8-layer stack of BN in Ab Bc Ca Ab Bc Ca Ab Bc stacking, sites lettered from the bottom, anions in capitals / rev-vdW-DF2 (remark: not checked against measurements; this method probably binds layers somewhat too strongly) / binding energy per interface between layers: 21.53 meV/Å²
parallel bilayer MgI₂, AbC AbC → AbC BcA sliding, sites lettered from the bottom, anions in capitals / rev-vdW-DF2 (remark: not checked against measurements; sensitive to the choice of valence shells) / interlayer binding energy (AbC AbC stacking): 13.00 meV/Å² / sliding barrier out of AbC AbC stacking: 16.75 meV per unit cell / area-normalized sliding barrier from AbC AbC stacking: 1.121 meV/Å² / ΔE_slide out of AbC BcA stacking: 13.13 meV per unit cell / maximum interlayer shear stress for sliding out of AbC AbC stacking: 227 MPa